Simulation summary

OFR2 predicts that BiMoAs in No. 12 has a theoretical band gap of 0.00 eV.

DFT-HSE06 predicts that CsLa2NaTe4 in No. 10 (using the NaLa2TlTe4 cell parameters) has a theoretical band gap of 2.03 eV.

OFR2 predicts that Zn3HgCd2S6 in No. 156 (biaxial ε∥ = +1%, (10-10) plane) has a theoretical band gap of 0.83 eV.

DFT-HSE06 predicts that SnInNi2 in No. 63 has a theoretical band gap of 0.00 eV.

optPBE-vdW gives YOI in R-3m a theoretical band gap of 2.20 eV.

HSE12s gives Sn2In7 in No. 162 a theoretical band gap of 0.00 eV.

DFT-HSE06 gives GaLiK2F6 in No. 225 a theoretical band gap of 8.96 eV.

evGW0@r2SCAN gives SnSr2Te3Se in No. 40 a theoretical band gap of 2.57 eV.

DFT (LDA) predicts that Cd2LiNaI6 in No. 8 has a theoretical band gap of 2.04 eV.

DFT-HSE06 gives Sr2Cu in Pnnm (on the lattice of Sr2Au) a theoretical band gap of 0.00 eV.

DFT-HSE06 predicts that ScHfIr2 in P4/mmm has a theoretical band gap of 0.00 eV.

LAK gives rhombohedral tetraaluminium tricarbide in No. 166 (biaxial ε∥ = +1%, (10-10) plane) a theoretical band gap of 1.82 eV. When unstrained Al4C3 (R-3m) is measured, the band gap is 2.0 eV (approximate value).

sX-LDA predicts that BeO in P63/m has a theoretical band gap of 7.90 eV. As measured, BeO (adamantine) has a band gap of 10.5 eV (300 K).

DFT-HSE06 predicts that Ta3Nb3As3Sb2P in C2 (at 6 GPa) has a theoretical band gap of 0.00 eV.

r2SCAN+rVV10 predicts that GaAuO2 in No. 166 (at 15 GPa) has a theoretical band gap of 0.36 eV.

M11 gives GeSi5C6 in P-4m2 a theoretical band gap of 6.89 eV.

DFT-r2SCAN gives BiTi2Hf2Sb in No. 107 a theoretical band gap of 0.00 eV.

DFT-HSE06 gives zinc metagermanate ilmenite a theoretical band gap of 4.42 eV.

DFT-HSE06 predicts that PbSnGeSi in No. 24 has a theoretical band gap of 0.00 eV.

DFT-r2SCAN predicts that GeSiO4 in No. 65 (at 6 GPa) has a theoretical band gap of 4.26 eV.

DFT (LDA) gives SnGa2Te4 in No. 12 a theoretical band gap of 0.00 eV.

GW (G0W0 from r2SCAN) gives SbNTe in No. 14 (biaxial ε∥ = +2%, (001) plane) a theoretical band gap of 1.58 eV.

LC-ωPBE gives Al6P3AsSb2 in No. 156 (uniaxially strained by -0.5% along [0001]) a theoretical band gap of 5.24 eV.

DFT-HSE06 predicts that In2SiO in No. 122 has a theoretical band gap of 0.00 eV.